| Formula | Symmetry | Method | Calculated lowest direct bandgap [eV] |
|---|---|---|---|
| stannite Cu2HgSiTe4 | I-42m | HSE | 0.874 |